DFT (r2SCAN) gives a Rh interstitial defect (Rh$_{i}$) in monoclinic HfO$_{2}$ (defect charge of -1) a QTAIM charge of a single O atom 2.8 Å away from the defect centre of -1.30 e, a QTAIM charge of a single Hf atom 2.8 Å away from the defect centre of 2.58 e, an O QTAIM charge (single atom, 2.9 Å from the defect centre, lower-valued of 2 site types there) of -1.35 e, a Bader charge of one O atom 2.9 Å from the defect center (higher value of the 2 types at that distance) of -1.29 e, a QTAIM charge of a single Hf atom 2.9 Å away from the defect centre of 2.61 e and an O QTAIM charge (single atom, 3.1 Å from the defect centre, lower-valued of 2 site types there) of -1.36 e.